Calculated properties

compound, space group, case, functional, remark, net magnetization [Bohr magnetons per atom]
SeTeV, P3m1, in the unit cell of MoSeTe, SCAN, -, 0.3
IrCo2Ni, P21/m, -, r2SCAN, -, 1.2
MgMnTe2, P-4m2, +1.2% uniaxial strain along [001], r2SCANh, -, 0.0
AlFe2Mo, Fm-3m, -, PBEsol, not the ground state, 0.2